Computed values

Ba4PdP2 (barium palladium phosphide) (space group I-42d) was studied in r2SCAN+SOC, where its hole-band spin splitting equals 0.00 meV and its energy separation of the spin-split conduction bands equals 0.00 meV.

Rb2KAl3F12 (rubidium potassium aluminum fluoride) (space group R-3m) was studied in r2SCAN, where its CBM effective mass equals 0.54 m₀.

Within r2SCAN, ScPt2Ge (scandium platinum germanide) (space group Cmcm) is found to have a volume per atom of 16.6 A^3/atom.

C10H22O4SeSn2 (space group P-1) was studied in r2SCAN+rVV10, where its G equals 5.7 GPa, its tensile modulus equals 14.8 GPa, its Poisson ratio (ν) equals 0.30, its crystallographic density Dx equals 2.26 g/cc, its bulk modulus B equals 11.7 GPa and its universal anisotropic index equals 2.3.

Within r2SCAN, Zr3C (zirconium carbide) (space group R-3m) is found to have a G of 46.4 GPa, a tensile modulus of 123 GPa, a Poisson ratio (ν) of 0.32, a crystallographic density Dx of 6.28 g/cc, a bulk modulus B of 113 GPa and a universal anisotropic index of 3.5.

intermetallic Mg4In3Ga2 (space group C2/m) was studied in r2SCAN, where its ⟨q_Bader⟩(Mg) equals 1.46 e, its ⟨q_Bader⟩(In) equals -0.94 e and its ⟨q_Bader⟩(Ga) equals -1.52 e.

intermetallic MgVRh (space group P4/nmm) was studied in r2SCAN, where its incompressibility equals 98 GPa.

Within r2SCAN+rVV10, ordered BaTe0.5Se2.5 (space group Cm) is found to have a calculated band gap of 0.65 eV.

Within r2SCAN, Cl2CsF4Ta (space group P42/mcm) is found to have a volume per atom of 25.6 A^3/atom.

Within r2SCAN, intermetallic Li8CdTl3 (space group Cm) is found to have a reflectivity for light of wavelength 450 nm of 44 %, a reflectivity for light of wavelength 550 nm of 53 %, a reflectivity for light of wavelength 633 nm of 64 % and a reflectivity for light of wavelength 650 nm of 65 %.

CaFe4Ge6 (calcium iron germanide) (space group I-42m) was studied in r2SCAN, where its highest spin moment in any atom-centred sphere equals 1.78 μB and its relative energy of the lowest-lying non-altermagnetic spin structure (lowest altermagnet taken as zero) equals -40 meV per magnetic atom.

Within r2SCAN+rVV10 shifted to the HSE06 gap, Ca(SH)Cl (space group C2/m) is found to have a n(0) of 1.74, a clamped-ion dielectric permittivity ε(∞) of 3.02, an index of refraction at 589 nm of 1.77, an optical birefringence (λ → ∞) of 0.010, a Δn at 589 nm of 0.014 and a νd of 34.

Within r2SCAN, intermetallic TiTa2Nb (space group P4/mmm) is found to have a plasma frequency of 5.81 eV, a root-mean-square Fermi velocity of 4.22 ×10⁵ m/s, a ρ·λ of 6.72 ×10⁻¹⁶ Ω m², a plasma frequency along the direction where it is lowest of 5.44 eV, a maximum Drude plasma frequency of 6.49 eV and a ρ0λ along the best axis of 5.23 ×10⁻¹⁶ Ω m².

ScZrSb (scandium zirconium antimonide) (space group I4/mmm) was studied in r2SCAN, where its average interband contribution to Im(ε) in the 800–2500 nm range equals 29.

Within r2SCAN, intermetallic MgPd8Cu2 (space group C2/m) is found to have an ε2 at 0.5 eV excluding the intraband (Drude) term of 81, an ε2 at 0.75 eV excluding the intraband (Drude) term of 63, an ε2 at 1 eV excluding the intraband (Drude) term of 50, an ε2 at 1.25 eV excluding the intraband (Drude) term of 40, an ε2 at 1.5 eV excluding the intraband (Drude) term of 29 and an ε2 at 2 eV excluding the intraband (Drude) term of 19.

Within r2SCAN+rVV10 shifted to the HSE06 gap, intermetallic SrMg5Bi4 (space group P-3m1) is found to have a refractive index for 589 nm light polarised normal to the c axis of 4.39 and a refractive index along the c axis at 589 nm of 4.50.